Simulation summary

PtSe2 monolayer supported on graphite | r2SCAN+rVV10 with HSE06 band edges (remark: this method failed a lab check: a barrier's change between two contacts, against spectra) | electron barrier 0.511 eV | hole barrier 1.23 eV
cubic BN (110) with a SrO2 (001) overlayer | r2SCAN+rVV10 | work of separation 0.41 J/m² | shortest distance across 2.58 Å | interface dipole -0.11 eV
ScNi2Ga/ZnTe (110) metal-semiconductor junction | r2SCAN meta-GGA | interface energy -0.06 J/m²
Li2O (111) with a Zr5Al3C (0001) overlayer | r2SCAN+rVV10 | shortest distance across 2.04 Å | interface dipole 1.88 eV
SrHf0.25Sn0.75O3/KTaO3 on SrZrO3(001) | a dielectric-dependent hybrid + spin-orbit coupling | hole barrier from the first layer into the second -0.615 eV | theoretical first layer's gap 5.079 eV | theoretical second layer's gap 3.526 eV
LaVO4 (011)/AgAlS2 (101) interface | r2SCAN+rVV10 with HSE06 band edges | valence offset (film less substrate) -3.02 eV | conduction offset (film less substrate) -1.09 eV
WN (10-10) on BaSi2O5 (100) | r2SCAN+rVV10 with HSE06 band edges (remark: this method failed a lab check: a barrier's change between two metals on one substrate) | electron barrier 5.24 eV | hole barrier 1.44 eV
BeSe (110)/CuAlS2 (110) interface | r2SCAN+rVV10 with HSE06 band edges | valence offset (film less substrate) -0.13 eV
crystalline Ti3TaC4/ZrO2 interface, interfacial oxygen 7 nm⁻² | r2SCAN meta-GGA (remark: a learned potential made the glass; this method failed its lab check) | effective work function 3.779 eV
PrYO3/Ge gate stack | r2SCAN with hybrid band edges (remark: a learned potential made the glass; this method failed its lab check; 4f levels left out) | electron barrier 2.658 eV | hole barrier 2.106 eV
AgGaS2 (103)/AgGaSe2 (103) interface | HSE06 hybrid DFT (remark: not checked against measurements) | valence offset (film less substrate) -0.46 eV | conduction offset (film less substrate) 0.42 eV
BeTe (110)/AgInS2 (110) interface, lattice match 2 | r2SCAN+rVV10 with HSE06 band edges (remark: this method missed its lab check) | valence offset (film less substrate) 0.30 eV | conduction offset (film less substrate) 1.23 eV
Mo3Ir on amorphous HfSiO4 | r2SCAN with HSE06 band edges (remark: a learned potential made the glass; doubtful) | hole barrier 4.484 eV
Ir3Si4 (100) on AlInAs2 (001) [zincblende (100)] | r2SCAN+rVV10 with HSE06 band edges (remark: this method failed a lab check: a barrier's change between two metals on one substrate) | electron barrier 0.68 eV | hole barrier 0.72 eV
Pb (001) on a MoSi2 (001) (molybdenum disilicide structure) substrate | r2SCAN+rVV10 | work of separation 1.40 J/m² | work of adhesion (at most twice the metal's surface energy) 0.93 J/m² | contact angle 0 degrees | spacing 2.44 Å
β-Al0.25In0.25Ga1.5O3/β-Al0.5In0.25Ga1.25O3 on a (−201) β-Al0.5In0.25Ga1.25O3 substrate | a dielectric-dependent hybrid + spin-orbit coupling (remark: this method failed a lab check: barrier for holes) | hole barrier from the first layer into the second -0.047 eV
XeIF7 (112) with a GaP (110) overlayer | r2SCAN+rVV10 | work of separation 1.08 J/m² | shortest distance across 1.60 Å | interface dipole -0.79 eV
C2/m As2Te3(100) on Fm-3m CaF2(111) | r2SCAN+rVV10 with HSE06 band edges | valence offset (film less substrate) 4.78 eV | conduction offset (film less substrate) -4.05 eV
ZrRu/3C-SiC (110) metal-semiconductor junction | r2SCAN meta-GGA | interface energy 1.75 J/m²
t-ZrO2 (001) with a Ge (100) overlayer | r2SCAN+rVV10 | work of separation 0.93 J/m² | shortest distance across 1.92 Å | interface dipole 0.31 eV
RbLaS2 (10-14) with a Zn2SnO4 (100) [spinel (110)] overlayer | r2SCAN+rVV10 | work of separation 1.23 J/m² | shortest distance across 2.19 Å | interface dipole 0.50 eV
monolayer BiOBr on WSi2(110) | r2SCAN+rVV10 | unrelaxed work of separation 0.511 J/m² | spacing 2.969 Å | work function of the contact 4.325 eV | change of vacuum level on adding the sheet -0.024 eV
Se in place of Ge or Si at the interface of Si0.75Ge0.25 on Si(110), 1.19×10¹⁴ per cm² | r2SCAN meta-GGA (remark: the alloy is an ordered stand-in) | energy relative to the main interface site (in place of Ge, in the second atomic layer of Si0.75Ge0.25) 0.00 eV | energy relative to the main interface site (in place of Ge, in the interior of Si0.75Ge0.25) -0.02 eV
Cmcm TiSi2(021) on Fm-3m HfO2(110) | r2SCAN+rVV10 with HSE06 band edges (remark: this method failed a lab check: a barrier's change between two metals on one substrate) | electron barrier 1.42 eV | hole barrier 4.01 eV